Simulation summary

DFT (PBE) predicts that YCu4Zn (space group P-6m2) has a mass per unit volume of 7.32 g/cm^3, an energy relative to competing phases of 23 meV per atom, a cohesion energy of 3.45 eV per atom and a density of states at the Fermi level of 0.60 per eV per atom. DFT (PBE) predicts that ThSbTe (space group #71) has a mass per unit volume of 8.22 g/cm^3, an energy relative to competing phases of 63 meV per atom, a cohesion energy of 4.78 eV per atom and a density of states at the Fermi level of 0.31 per eV per atom. r2SCAN+rVV10 gives Pd5AlI2 (space group #139) a mass per unit volume of 8.33 g/cm^3, an energy relative to competing phases of 6 meV per atom, a cohesion energy of 4.04 eV per atom and a density of states at the Fermi level of 0.33 per eV per atom. As measured, it has a density of 8.405 g/cm³ (single crystal, X-ray density, X-ray diffraction). r2SCAN meta-GGA gives NaCaBO3 (space group #189) a mass per unit volume of 2.69 g/cm^3, an energy relative to competing phases of 22 meV per atom and a cohesion energy of 5.73 eV per atom. r2SCAN+rVV10 gives Rb2PdTe2 (space group #71) a mass per unit volume of 5.12 g/cm^3, an energy relative to competing phases of -31 meV per atom and a cohesion energy of 3.16 eV per atom. r2SCAN meta-GGA predicts that CsCl-type PdCu has a mass per unit volume of 10.67 g/cm^3, an energy relative to competing phases of -15 meV per atom, a cohesion energy of 4.12 eV per atom and a density of states at the Fermi level of 0.55 per eV per atom. r2SCAN+rVV10 gives copper(I) orthovanadate (Cu3VO4) (space group #121) a mass per unit volume of 5.59 g/cm^3, an energy relative to competing phases of 67 meV per atom and a cohesion energy of 4.95 eV per atom. r2SCAN meta-GGA predicts that LiLa2SbO6 (space group R-3) has a mass per unit volume of 6.60 g/cm^3, an energy relative to competing phases of 12 meV per atom and a cohesion energy of 5.76 eV per atom. r2SCAN meta-GGA gives K2PtSe2 (space group #71) a mass per unit volume of 5.29 g/cm^3, an energy relative to competing phases of -93 meV per atom and a cohesion energy of 3.57 eV per atom. r2SCAN meta-GGA gives Ba2Tl3Ga (space group P3m1) a mass per unit volume of 8.07 g/cm^3, an energy relative to competing phases of 43 meV per atom, a cohesion energy of 2.68 eV per atom and a density of states at the Fermi level of 0.09 per eV per atom. r2SCAN+rVV10 gives Li7NBr4 (space group Imm2) a mass per unit volume of 2.87 g/cm^3, an energy relative to competing phases of 24 meV per atom and a cohesion energy of 3.14 eV per atom. r2SCAN meta-GGA predicts that CsAg (space group #221) has a mass per unit volume of 4.58 g/cm^3, a cohesion energy of 1.67 eV per atom and a density of states at the Fermi level of 0.03 per eV per atom. r2SCAN+rVV10 gives NaPbBi (space group Cmmm) a mass per unit volume of 8.44 g/cm^3, a cohesion energy of 2.50 eV per atom and a density of states at the Fermi level of 0.377 per eV per atom. r2SCAN+rVV10 gives NaLiRa2F6 (space group P4/mmm) a mass per unit volume of 6.95 g/cm^3, an energy relative to competing phases of 16 meV per atom and a cohesion energy of 4.85 eV per atom. DFT (PBE) gives cubic Laves phase titanium diberyllide a mass per unit volume of 3.30 g/cm^3, an energy relative to competing phases of -11 meV per atom, a cohesion energy of 4.44 eV per atom and a density of states at the Fermi level of 0.47 per eV per atom. In experiments on TiBe2 (Fd-3m), the density is 3.23 g/cm³. r2SCAN meta-GGA gives Y2WRuB4 (space group Pmn21) a mass per unit volume of 8.21 g/cm^3, an energy relative to competing phases of 55 meV per atom, a cohesion energy of 6.44 eV per atom and a density of states at the Fermi level of 0.20 per eV per atom. r2SCAN+rVV10 predicts that TlLu(SO4)2 (space group #147) has a mass per unit volume of 5.24 g/cm^3, an energy relative to competing phases of 19 meV per atom and a cohesion energy of 5.06 eV per atom. r2SCAN meta-GGA gives CuScTe2 (space group #156) a mass per unit volume of 5.82 g/cm^3, an energy relative to competing phases of 32 meV per atom and a cohesion energy of 4.01 eV per atom. r2SCAN+rVV10 predicts that CuTe2Br (space group P21/c) has a mass per unit volume of 5.74 g/cm^3, an energy relative to competing phases of -40 meV per atom and a cohesion energy of 2.89 eV per atom. r2SCAN meta-GGA gives lithium fluoride (LiF) (space group #194) a mass per unit volume of 2.70 g/cm^3 and a cohesion energy of 4.35 eV per atom. Experiment gives LiF (NaCl type, Fm-3m) a cohesive energy of 4.42 eV per atom. Experiment gives LiF (cubic, Fm-3m) a density of 2.64 g/cm³ (298 K). r2SCAN meta-GGA gives Ga2SiO5 (space group #62) a mass per unit volume of 4.57 g/cm^3, an energy relative to competing phases of 18 meV per atom and a cohesion energy of 5.49 eV per atom. r2SCAN meta-GGA predicts that CsCl-type CuBe has a mass per unit volume of 6.30 g/cm^3 and a density of states at the Fermi level of 0.233 per eV per atom. DFT (PBE) predicts that Li2Ni2IrSi (space group #164) has a mass per unit volume of 8.69 g/cm^3, an energy relative to competing phases of 47 meV per atom, a cohesion energy of 4.48 eV per atom and a density of states at the Fermi level of 0.22 per eV per atom. DFT (PBEsol) predicts that ZrCd (space group #123) has a mass per unit volume of 8.22 g/cm^3 and a density of states at the Fermi level of 1.11 per eV per atom. r2SCAN meta-GGA gives BaPbO2 (space group Pm) a mass per unit volume of 7.83 g/cm^3 and a cohesion energy of 4.65 eV per atom. r2SCAN+rVV10 gives AuTe2I (space group #51) a mass per unit volume of 7.76 g/cm^3, a cohesion energy of 2.69 eV per atom and a density of states at the Fermi level of 0.082 per eV per atom. r2SCAN+rVV10 gives Na3(CN2)(N3) (space group #2) a mass per unit volume of 1.99 g/cm^3 and a cohesion energy of 4.26 eV per atom. DFT (PBEsol) gives ZrVAs (space group #139) a mass per unit volume of 7.42 g/cm^3 and a density of states at the Fermi level of 0.66 per eV per atom. rev-vdW-DF2 gives indium(II) sulfide (InS) (space group #12) a mass per unit volume of 4.83 g/cm^3. When InS (Pnnm) is measured, the density is 5.18 g/cm³. r2SCAN+rVV10 predicts that Zr2B2S (space group #194) has a mass per unit volume of 5.96 g/cm^3, an energy relative to competing phases of 100 meV per atom, a cohesion energy of 6.84 eV per atom and a density of states at the Fermi level of 0.25 per eV per atom. r2SCAN+rVV10 predicts that MoTeO5 (space group #4) has a mass per unit volume of 4.84 g/cm^3, an energy relative to competing phases of 36 meV per atom and a cohesion energy of 4.89 eV per atom. DFT (PBEsol) gives Ta6AuGa (space group #200) a mass per unit volume of 16.38 g/cm^3 and a density of states at the Fermi level of 1.66 per eV per atom.